Calculated properties

[PBEsol+DMFT at 600 K with a fixed double counting] Mn3FeSi4 (space group R3): spectral weight on magnetic ions normalised to the total at the poorer edge of the DMFT energy gap, assigned 0 if there is no gap or a broad band sets it = 0.00 %, DMFT average long-lived local moment per Mn atom = 0.74 μB
[DFT (r2SCAN)] SrCa2Sc4O9 (space group R32): atomic volume = 13.1 Å^3/atom
[DFT (r2SCAN)] Na2O2 (space group P-62m), (10-12) surface (remark: may be polar): specific surface energy = 0.80 J m⁻²
[DFT (r2SCAN)] (031)-oriented Y3Ru surface (space group Pnma): workfunction = 3.10 eV
[DFT (r2SCAN)] Mn2Fe3 (space group C2/c), (010) surface: specific surface energy = 2.04 J m⁻²
[DFT (r2SCAN)] V2GaSn2 (space group Cmce): magnetic moment per atom = 0.00 Bohr magnetons per atom
[r2SCAN+rVV10] Hf2ZrN4 (space group Cmcm): incompressibility = 251 GPa
[DFT (r2SCAN)] Mg(BF4)F (space group C2/c): mass density = 2.66 g/cc, decomposition energy (negative if stable) = 16 meV atom⁻¹, cohesive energy per atom = 5.15 eV atom⁻¹